Calculated properties

GeMgN2 (Cm), absolute temperature 600 K by DFT-r2SCAN → 50% thermal conductivity accumulation frequency at 100 nm grain size 144 cm^-1, 90% thermal conductivity accumulation frequency at 100 nm grain size 287 cm^-1
monoclinic ErHO2 by DFT-r2SCAN → mean on-site force constant Φii of Er 270 N/m, mean on-site force constant Φii of O 281 N/m, mean on-site force constant Φii of H 285 N/m
IO7VZn2 (Pc) by DFT-r2SCAN → maximum squared thickness-shear coupling factor 8.8 %, maximum clamped-film piezoelectric constant e31,f 0.65 C/m², energy-harvesting figure of merit FOM_max 2.8 GPa
defect pyrochlore CsF6Fe2 (Pnma) by r2SCAN+U → max. phonon frequency 579 cm^-1, highest long-wavelength LO phonon frequency ωLO 568 cm^-1, average phonon frequency ⟨ω⟩ 243 cm^-1, θD (from mean phonon frequency) 465 K, widest phononic band gap 0 cm^-1, zero-point energy 45.1 meV/atom
C12H12Br2CdN2O2 (P-1), p-type transport by HSE06+SOC (remark: The holes are so heavy that they may hop rather than move in bands, which the calculation assumes) → thermoelectric power (TEP) at 600 K with doping of 1e+18 per cubic centimetre 757 μV/K, thermoelectric power (TEP) at 600 K with doping of 1e+19 per cubic centimetre 559 μV/K, thermoelectric power (TEP) at 600 K with doping of 1e+20 per cubic centimetre 360 μV/K, thermoelectric power (TEP) at 600 K with doping of 1e+21 per cubic centimetre 160 μV/K
Ga6Rh5 (Immm) by DFT-r2SCAN → Tc (μ* = 0.10) 0.10 K, Tc (μ* = 0.16) 0.00 K
CCl2Eu2N2 (C2/m) by DFT-r2SCAN → mean on-site force constant Φii of Eu 93 N/m, mean on-site force constant Φii of C 848 N/m, mean on-site force constant Φii of N 469 N/m, mean on-site force constant Φii of Cl 52 N/m
Bi2Hf3Pd4Sb2 (I-42m) by DFT-r2SCAN → vib. free energy (50 K) 23 meV/atom, vib. free energy (100 K) 18 meV/atom, vib. free energy (200 K) -6 meV/atom, vib. free energy (298 K) -41 meV/atom, vib. free energy (600 K) -193 meV/atom, vib. free energy (1000 K) -455 meV/atom
As2Cu9S12Sb (I-42m) by HSE06+SOC → intrinsic Seebeck coefficient along the a axis at 300 K -279 μV/K, intrinsic Seebeck coefficient along the a axis at 600 K -113 μV/K, intrinsic Seebeck coefficient along the a axis at 900 K -68 μV/K, Seebeck coefficient along c at zero doping and T = 300 K 362 μV/K, Seebeck coefficient along c at zero doping and T = 600 K 346 μV/K, Seebeck coefficient along c at zero doping and T = 900 K 297 μV/K
Cd3ZnTe4 (I-42m) by HSE06+SOC → intrinsic thermopower at 900 K with a scattering rate proportional to the density of states -797 μV/K
ilmenite-type MnO3Sn by r2SCAN+U and HSE06 → high-frequency dielectric constant 3.99, ionic contribution to the dielectric constant 8.13, index of refraction (n) 2.00, linear birefringence 0.069, R (below Eg) 0.111, electronic polarizability αe 7.21 Å³ per formula unit
α-Na2PtO3 (C2/c), electrons by HSE06+SOC → thermoelectric power (TEP) at 600 K with doping of 1e+18 per cubic centimetre -712 μV/K, thermoelectric power (TEP) at 600 K with doping of 1e+19 per cubic centimetre -514 μV/K, thermoelectric power (TEP) at 600 K with doping of 1e+20 per cubic centimetre -318 μV/K, thermoelectric power (TEP) at 600 K with doping of 1e+21 per cubic centimetre -137 μV/K